DFT results

r2SCAN gives VCdNaO4 in Cmcm, no. 63 an average on-site IFC (Na) of 51 N/m, an average on-site IFC (Cd) of 130 N/m, an average on-site IFC (V) of 804 N/m and an average on-site IFC (O) of 228 N/m.